Calculations on CoVMn2Mo2 (C2/m, monoclinic) with WC yield a calculated bandgap energy of 0.0 eV. With hybrid DFT (HSE06), we obtain for a (11-20)-oriented film of Zr3C (about 8 Å thick, with Ta for the outermost Zr) a calculated bandgap energy of 0.0 eV. Calculations on AlAu6Pd2 (C2/m, monoclinic) with HSE12s yield a calculated bandgap energy of 0.0 eV. With hybrid DFT (HSE06), we obtain for WCrInScO8 (P3m1, trigonal) a calculated bandgap energy of 3.2 eV. Calculations on AlInGa6Te6Se2 (Cm) with PBEsol+D3 yield a calculated bandgap energy of 0.4 eV. Calculations on a sheet of ZrP2O6F2 (P-3m1) (2 layers) with HSE06+D3 yield a calculated bandgap energy of 6.1 eV. With hybrid DFT (HSE06), we obtain for CrY2MgB (P4/mmm, tetragonal) a calculated bandgap energy of 0.0 eV. With HISS, we obtain for the (0 0 1) surface plane of SnGa2Ca (Pnma, orthorhombic) (11.3 Å film) a calculated bandgap energy of 0.0 eV. With hybrid DFT (HSE06), we obtain for V5SeS3 (Cm, monoclinic) a calculated bandgap energy of 0.0 eV. Calculations on Cr2MnO8 (P-3, trigonal) with hybrid DFT (HSE06) yield a calculated bandgap energy of 2.8 eV. With hybrid DFT (HSE06), we obtain for the (11-20) surface of Al2C (P-3m1) (7.7 Å film) a calculated bandgap energy of 0.0 eV. Calculations on the (0 1 0) surface plane of Al2Fe3 (Fdd2, orthorhombic) (12.3 Å film) with hybrid DFT (HSE06) yield a calculated bandgap energy of 0.0 eV.